{"formula": "SiO₂ (amorphous, 4.1 surface OH per nm²)", "case": "C atom (in a molecule with no bond to the surface; bonded to H, 2 C and Hf; one of 10 alike) of intact adsorbed HfCp2Me2, surface coverage 0.69 nm⁻²", "xc": "PBEsol ΔSCF on r²SCAN+rVV10 geometries", "remark": "its lab check passed, but had no case like this; one small patch, and a learned potential made the glass; the surface is metastable, as it has a lower form", "C 1s binding energy (referenced to the vacuum level of the adsorbate-free surface, calibrated to one measured line) [eV]": 289.83}